Computed values

## Ba2W3O10 [C2/m]
r2SCAN+rVV10 results
total magnetic moment per atom: 0.00 μB/atom

## Cu2Ga2Te3S [Fmm2]
r2SCAN+rVV10 results
total magnetic moment per atom: 0.00 μB/atom

## InGaSeS2 [Cc]
DFT-HSE06 results
total magnetic moment per atom: 0.00 μB/atom

## Mg(OH)F [Pnma]
r2SCAN+rVV10 results
total magnetic moment per atom: 0.00 μB/atom

## AsTe [Fm-3m]
r2SCAN+rVV10 results
total magnetic moment per atom: 0.00 μB/atom

## TiMn2Ga5 [I4/mmm]
DFT-r2SCAN results
total magnetic moment per atom: 0.74 μB/atom

## Al2SnO4 [Ama2]
DFT-r2SCAN results
total magnetic moment per atom: 0.00 μB/atom

## Tb2Fe3Al [P2_1]
DFT-r2SCAN results
remark: 4f moments left out
total magnetic moment per atom: 0.00 μB/atom

## BeHCl [C2/m]
r2SCAN+rVV10 results
total magnetic moment per atom: 0.00 μB/atom

## SrAl(BO3)F2 [P-62c]
DFT-r2SCAN results
total magnetic moment per atom: 0.00 μB/atom

## Ti2In2N [P6_3/mmc]
DFT-r2SCAN results
total magnetic moment per atom: 0.00 μB/atom

## Bi3Sb [R3m]
r2SCAN+rVV10 results
total magnetic moment per atom: 0.00 μB/atom